{"compound": "orthorhombic ScNbB₄", "space_group": "Pmmm", "method": "r2SCAN", "phonon-limited resistivity at 300 K along the best direction in r2SCAN [μΩ cm]": 8.67}
{"compound": "CaIr2SiP", "space_group": "I4mm", "method": "a learned potential, Reuss's bound at 300 K, on a structure that the potential relaxed and DFT didn't", "Reuss bulk modulus at 300 K by a learned potential [GPa]": 158.7}